Calculated properties

NdNiAl (P-62m), (11-20) surface, no spin by r²SCAN => E_surf 1.28 J m⁻²